We ran r2SCAN meta-GGA on trirutile Ta2VO6 and found that its reaction energy for sulfidation by H2S is 0.26 eV per H₂S.

We ran r2SCAN+rVV10 on the bismuth iridium oxide Bi5Ir2O12 in C2/m, No. 12 and found that its reaction energy for sulfidation by H2S is -3.80 eV per H₂S.

When the copper vanadium oxide CuV2O6 in P-1, No. 2 is calculated with r2SCAN+U, the reaction energy for sulfidation by H2S is -2.24 eV per H₂S.